Simulation summary

PBE run on TaGdN2 (#194) finished: shear elastic modulus = 151.8 GPa, modulus of elasticity = 375 GPa
r²SCAN run on GaY2As (#59) finished: net magnetization = 0.06 μB/atom